Calculated properties

compound & space group & method & remark & result \\
\hline
monoclinic Cd₂Zn₂TeSe₃ & C2 & r²SCAN and r²SCAN+rVV10 & signs depend on the cell's orientation & electrons' part of the Pockels coefficient (r32) 2.48 pm/V; electrons' part of the Pockels coefficient (r43) 2.50 pm/V; electrons' part of the Pockels coefficient (r61) -2.11 pm/V; electrons' part of the Pockels coefficient (r12) -2.15 pm/V; electrons' part of the Pockels coefficient (r41) 1.75 pm/V; electrons' part of the Pockels coefficient (r52) 1.78 pm/V \\
hexagonal Zn₂Sn₃O₈ & P6₃mc & r²SCAN & signs depend on the cell's orientation & electrons' part of the Pockels coefficient (r33) 0.32 pm/V; electrons' part of the Pockels coefficient (r51) -0.27 pm/V; electrons' part of the Pockels coefficient (r13) -0.23 pm/V \\
AgAuF6 & P312 & r²SCAN & signs depend on the cell's orientation & electrons' part of the Pockels coefficient (r22) 24.5 pm/V; electrons' part of the Pockels coefficient (r41) 0.00 pm/V \\
monoclinic BaAgB₃S₆ & Cc & r²SCAN & signs depend on the cell's orientation & electrons' part of the Pockels coefficient (r33) -0.59 pm/V; electrons' part of the Pockels coefficient (r11) 2.38 pm/V; electrons' part of the Pockels coefficient (r62) -1.17 pm/V; electrons' part of the Pockels coefficient (r21) -1.13 pm/V; electrons' part of the Pockels coefficient (r51) 0.13 pm/V; electrons' part of the Pockels coefficient (r23) 0.23 pm/V \\